When VAg3S4 (Pmn21, No. 31) is calculated with r2SCAN+rVV10, the heat of formation is -0.5 eV per atom.